Computed values

lone Al adatom on stepped Cu(111) at the B step (triangular microfacet) by RPBE (remark: the same calculation in r2SCAN+rVV10 missed its lab check on barriers; the adatom is metastable, as it's lower once it enters or rearranges the surface) => upper-terrace diffusion barrier (hopping) 0.038 eV, diffusion barrier for hopping along the lower step edge 0.273 eV, barrier for adatom descent by rolling over the step edge, from the upper-edge site 0.449 eV, ES barrier for descent by hopping, E_saddle(step) − E_saddle(terrace) 0.382 eV, energy barrier for an adatom at the upper step edge to descend by exchange with a step-edge atom 0.038 eV, excess energy of the exchange-descent transition state over the terrace-diffusion transition state -0.028 eV